{"formula": "rhombohedral Al3O3(PO4)", "sg": "R3m", "xc": "hybrid DFT (HSE06)", "remark": "with a line 74% as strong at 355 cm⁻¹", "wavenumber of the most intense Raman band in the 150–450 cm⁻¹ region at the HSE06 level [1/cm]": 442}